Calculated properties

formula	symmetry	method	calculated band gap [eV]
Sn2Ge6Se3STe4	Pm	HSE06	0.50